DFT results

Within mBEEF, UPdPt4 [F-43m] is found to have a formation energy of -0.6 eV per atom.

Within PBEsol, Ni3SbSr4 [#25] is found to have a volume of 27 Å³ per atom.

Within PET-MAD-S 1.6+D3(BJ) (machine-learned potential), AgInSTe [#24] (+1% uniaxial strain along [100]) is found to have a volume of 28 Å³ per atom.

Within HSE06, GeHfNb2Si2Ti3 [#38] is found to have a calculated band gap of 0.0 eV.

Within PBEsol+DMFT, LaRh2Si2 [I4/mmm] is found to have a largest lasting moment of a d shell in the paramagnet of 0.046 μB, a largest instantaneous moment of a d shell of 1.189 μB and a mass enhancement of the quasiparticles of 1.041.

iron monosilicide (FeSi) [#221] (-1.5% uniaxial strain along [001], other dimensions held) was studied in N12, where its calculated band gap equals 0.0 eV. Measurements on unstrained FeSi (ε, B20, P213) find a band gap of 0.06 eV.

Within HSE06, BaAg4Sb2 [R-3m] is found to have a calculated band gap of 0.0 eV.

ZrMo2Se4Te2 [Cm] was studied in r2SCAN+rVV10, where its formation energy equals -0.7 eV per atom.

Li3OPSe3 [#8] was studied in HSE06 (remark: doubtful: it includes the strain energy of another functional's geometry), where its formation energy equals -1.2 eV per atom.

BeFe2Si [#225] was studied in HSE06, where its largest spin moment on one atom equals 0.779 μB.

Within HSE06, ordered In0.4Ga0.6P [#8] (on the lattice of In2Ga3As5) is found to have a calculated band gap of 1.2 eV. In experiments on In0.4Ga0.6P (alloy, F-43m), the optical gap is 1.85 eV (approximate, 3.5-4 nm film made by ion implantation on GaP(111), optical absorption).

manganese monoarsenide (MnAs) [#194] was studied in LDA (VWN), where its density of states within about 0.2 eV of the Fermi level equals 0.835 states/eV per atom, its mean Fermi velocity equals 3.168 10⁵ m/s, its spin polarisation near the Fermi level equals -20.11 % and its largest spin moment on one atom equals 2.299 μB. Experiment gives it an ordered moment of 3.5 μB (NiAs type, powder, for Mn, 130 K, magnetic form factor extrapolated to zero scattering vector, neutron diffraction).